DFT results

| Formula | Symmetry | Case | Method | Result |
|---|---|---|---|---|
| scheelite-type strontium chromate(VI) | - | temperature: 300 | DFT-HSE06 | largest principal value of the lattice thermal conductivity tensor at 300 K (HSE06) 2.37 W/m-K; HSE06-BTE average κ_lat at 300 K with no isotope scattering 2.15 W/m-K; 4ph share of the total scattering rate of heat-carrying phonons at 300 K (HSE06 phonon BTE) 16.4 %; phonon MFP at 50% of cumulative κL at 300 K from the HSE06 Boltzmann transport equation 4.3 nm; a-axis lattice thermal conductivity at 300 K (BTE, HSE06) 2.37 W/m-K; phononic thermal conductivity κph parallel to the crystallographic b axis at 300 K from the BTE at the HSE06 level 2.37 W/m-K |
| BaLaY3Si3O13 | P21, No. 4 | - | DFT-HSE06 | largest principal value of the lattice thermal conductivity tensor at 300 K (HSE06) 1.46 W/m-K |
| SrLaY3Ge3O13 | P63, No. 173 | temperature: 300 | DFT-HSE06 | largest principal value of the lattice thermal conductivity tensor at 300 K (HSE06) 1.50 W/m-K; HSE06-BTE average κ_lat at 300 K with no isotope scattering 1.29 W/m-K; 4ph share of the total scattering rate of heat-carrying phonons at 300 K (HSE06 phonon BTE) 15.1 %; phonon MFP at 50% of cumulative κL at 300 K from the HSE06 Boltzmann transport equation 7.1 nm; a-axis lattice thermal conductivity at 300 K (BTE, HSE06) 1.17 W/m-K; phononic thermal conductivity κph parallel to the crystallographic b axis at 300 K from the BTE at the HSE06 level 1.17 W/m-K |
| HgNb2O6 | Pbcn, No. 60 | temperature: 300 | DFT-HSE06 | largest principal value of the lattice thermal conductivity tensor at 300 K (HSE06) 2.74 W/m-K; HSE06-BTE average κ_lat at 300 K with no isotope scattering 1.92 W/m-K; 4ph share of the total scattering rate of heat-carrying phonons at 300 K (HSE06 phonon BTE) 9.7 %; phonon MFP at 50% of cumulative κL at 300 K from the HSE06 Boltzmann transport equation 5.8 nm; a-axis lattice thermal conductivity at 300 K (BTE, HSE06) 1.50 W/m-K; phononic thermal conductivity κph parallel to the crystallographic b axis at 300 K from the BTE at the HSE06 level 1.49 W/m-K |
| Ba3SrGa3Al3O12Te | P1, No. 1 | - | DFT-HSE06 | largest principal value of the lattice thermal conductivity tensor at 300 K (HSE06) 1.37 W/m-K |
| Ba2TiO4 | Pnma | temperature: 300 | DFT-HSE06 | largest principal value of the lattice thermal conductivity tensor at 300 K (HSE06) 2.22 W/m-K; HSE06-BTE average κ_lat at 300 K with no isotope scattering 2.02 W/m-K; 4ph share of the total scattering rate of heat-carrying phonons at 300 K (HSE06 phonon BTE) 7.9 %; phonon MFP at 50% of cumulative κL at 300 K from the HSE06 Boltzmann transport equation 27.1 nm; a-axis lattice thermal conductivity at 300 K (BTE, HSE06) 2.22 W/m-K; phononic thermal conductivity κph parallel to the crystallographic b axis at 300 K from the BTE at the HSE06 level 1.66 W/m-K |
| BaNb2O6 (barium metaniobate) | Pbcn, No. 60 | temperature: 300 | DFT-HSE06 | largest principal value of the lattice thermal conductivity tensor at 300 K (HSE06) 2.93 W/m-K; HSE06-BTE average κ_lat at 300 K with no isotope scattering 1.94 W/m-K; 4ph share of the total scattering rate of heat-carrying phonons at 300 K (HSE06 phonon BTE) 12.6 %; phonon MFP at 50% of cumulative κL at 300 K from the HSE06 Boltzmann transport equation 8.4 nm; a-axis lattice thermal conductivity at 300 K (BTE, HSE06) 1.51 W/m-K; phononic thermal conductivity κph parallel to the crystallographic b axis at 300 K from the BTE at the HSE06 level 1.34 W/m-K |
| Ba5Au(PO4)3 | P63/m, No. 176 | temperature: 300 | DFT-HSE06 | largest principal value of the lattice thermal conductivity tensor at 300 K (HSE06) 0.71 W/m-K; HSE06-BTE average κ_lat at 300 K with no isotope scattering 0.66 W/m-K; 4ph share of the total scattering rate of heat-carrying phonons at 300 K (HSE06 phonon BTE) 15.9 %; phonon MFP at 50% of cumulative κL at 300 K from the HSE06 Boltzmann transport equation 14.3 nm; a-axis lattice thermal conductivity at 300 K (BTE, HSE06) 0.63 W/m-K; phononic thermal conductivity κph parallel to the crystallographic b axis at 300 K from the BTE at the HSE06 level 0.63 W/m-K |